Simulation summary

clean Rh(111) surface after uptake of 4.0 O atoms/nm², reaction H2O(g) → O(surface) + H2(g), 0.75 nm² surface cell
functional: RPBE//r²SCAN+rVV10
remark: r2SCAN+rVV10 missed its lab check; r2SCAN+rVV10's magnetism here may be an artefact
mean differential reaction energy over the range from zero to this coverage: 0.66 eV

monoclinic hafnium oxide, (Ba(Hf) + F(O)) complex, O site with 3 Hf ligands, mean bond length 2.08 Å, net spin moment 0 μB when the charge is +1 and 1 μB when it is 0
functional: r2SCAN
remark: one charge is never the lowest (negative U); such values missed their lab check
accepting-mode phonon energy ħΩ for charge state +1, along the +1/0 configuration coordinate: 39 meV
Franck–Condon shift d_FC in charge state 0, from the geometry of charge state +1: 3.70 eV
Huang-Rhys parameter for charge state 0, from the relaxed geometry of charge state +1: 130
accepting-mode phonon energy ħΩ for charge state 0, along the +1/0 configuration coordinate: 26 meV

zinc-blende silicon carbide, (B(Si) + O(C)) complex, 3C polytype, charge +1, C3v symmetry, atom: the defect's B, with 3 C as neighbours
functional: r2SCAN
largest eigenvalue of the on-site force-constant matrix (all other atoms held fixed): 23.0 eV/Å²
intermediate principal value of the onsite force-constant tensor Φ_ii (all other atoms clamped): 22.9 eV/Å²
on-site force constant along the softest direction (all other atoms fixed): 15.5 eV/Å²

amorphous HfO2 on an amorphous InGaZnO4 substrate, added O atom (bonded to 3 Hf at 2.03 to 2.28 Å; 5.7 Å into the amorphous HfO2 from the interface) at interstitial O (charge -2; 5.8 Å into the amorphous HfO2 from the interface) in a stack
functional: PBEsol ΔSCF on HSE06 geometries
remark: atoms' shifts narrowly missed their lab check; one small model of the interface; includes a wider rearrangement of the stack; atoms move off their sites
O 1s chemical shift from the average binding energy in the bulk-like region of the amorphous HfO2 in the absence of the defect: -0.45 eV
initial-state contribution to the O 1s core-level shift relative to the mean line position inside defect-free amorphous HfO2: -0.40 eV
final-state relaxation component of the oxygen 1s photoemission shift from the average line inside the amorphous HfO2 before the defect is introduced: -0.05 eV

a-InGaZnO4 model prepared by cooling at 3 K/ps, O atom (neighbours In at 2.09 Å (which has 6 O), In at 2.10 Å (5 O), In at 2.11 Å (6 O)), defect-free, melt-quenched sample 8, broadened by 1 eV, energy scale aligned to the experimental peak of ZnO
functional: r²SCAN with a full core hole
remark: not checked against measurements; a learned potential made the glass
cross section at the 1st of 3 maxima in the O K-edge NEXAFS spectrum: 1.19 Mb
absolute height of the 2nd of 3 peaks in the oxygen K-edge absorption spectrum: 0.88 Mb
O K-edge XAS peak height (absolute cross section, 3rd of 3 peaks): 0.38 Mb

purple plague (AuAl2) [Fm-3m], isolated 0.42 nm thick (110) slab, thickness of 2 atomic planes
functional: r2SCAN
DOS at E_F: 0.317 states/(eV atom)

a-In–Ga–Zn–O with cation ratio In:Ga:Zn = 3:2:1, In atom (bonded to 5 O at 2.11 to 2.15 Å), sample 3, generated by quenching, no defect introduced
functional: HSE06 on r²SCAN geometries
remark: such values missed their lab check, which had only other elements; a learned potential made the glass
¹¹⁵In nuclear quadrupole coupling constant (C_Q): -168 MHz

SiBrCH3(a) → CH3(a) + SiBr(a) on the molybdenum (110) surface
functional: harmonic transition-state theory on optB88-vdW//rev-vdW-DF2
remark: the same calculation in rev-vdW-DF2 missed its lab check on barriers
decadic logarithm of the forward rate coefficient in s⁻¹ at 200 °C: 9.0
decadic logarithm of the forward rate coefficient in s⁻¹ at 300 °C: 9.7
decadic logarithm of the forward rate coefficient in s⁻¹ at 400 °C: 10.2

zinc-blende GeSi [F-43m], Rh on Ge's site, ordered model, neutral, 1 unpaired electron
functional: HSE06 (partly with r²SCAN force constants) + T-matrix and Boltzmann transport
remark: the same calculation in r2SCAN missed its lab check; leaves out scattering by the defect's spin or reorientation; rough, as its electronic state depends on the k-points; the real, disordered material conducts heat much less well
defect concentration at which κ_latt(300 K) is 10% below its defect-free value: 6.1e+17 cm⁻³
defect concentration at which κ_latt(300 K) is 50% below its defect-free value: 1.7e+19 cm⁻³

ferroelectric o-phase (Pca21) Hf0.5Zr0.5O2 (001) layer between two grounded Ti-terminated TiN (111) contacts, 8 cation planes thick, ordered alloy, rock-salt TiN strained to fit the film, abrupt single-domain model, polarization counted from cubic fluorite, polarized from bottom to top, with one added O atom in the bottom electrode, one per 79 Å², neutral cell, planes counted from the interface that the polarization points away from
functional: r²SCAN+rVV10
remark: not checked against measurements; an electrode reconstructed; the defect may be spread over several sites; the film became distorted at an interface
band shift due to the defect at cation plane 1, relative to E_F: 0.00 eV
band shift due to the defect at cation plane 2, relative to E_F: 0.07 eV
band shift due to the defect at cation plane 3, relative to E_F: 0.05 eV
band shift due to the defect at cation plane 4, relative to E_F: 0.04 eV
band shift due to the defect at cation plane 5, relative to E_F: 0.02 eV
band shift due to the defect at cation plane 6, relative to E_F: 0.01 eV

S at the coincidence interface between Ru(0001) and bcc Ta(110), area per solute 0.76 nm², surface cell ratio 6:5, relative rotation 19.5°, residual Ta strain 0.2% / -1.8%
functional: RPBE
remark: not checked against measurements; an idealized interface, with no sites tried inside the Ta
segregation energy at the most stable site, relative to a substitutional site in bulk Ru (negative = favorable segregation): -1.54 eV

amorphous In-Ga-Zn oxide (In:Ga:Zn = 2:3:1), Ga atom (neighbours O at 1.81, 1.87 and 1.89 Å; H at 1.61 Å; nearest metal Zn at 3.01 Å; 1.61 Å from the defect) at an O vacancy holding one H (charge +1; as H on metal; the missing O was bonded to 2 In, 1 Ga and 1 Zn; nearest metals Ga at 2.1 Å, In at 2.2 Å, Zn at 2.3 Å, In at 2.9 Å and Ga at 3.5 Å)
functional: LAK ΔSCF on r²SCAN geometries
remark: not checked against measurements; a learned potential made the glass; without the cell's charged background, about 0.2 eV higher per unit of positive charge
ΔE_B(Ga 2p) with respect to the pristine-film Ga average: -0.60 eV